Calculations on the (010) surface of NiCuAl [Cm] (5.5 Å film) with r2SCAN yield a work function of 4.34 eV.